{"formula": "hafnium disilicide", "case": "(001) film, film thickness ~9 Å", "xc": "PBE+SOC", "density of states within about 0.2 eV of the Fermi energy [states/eV per atom]": 0.344}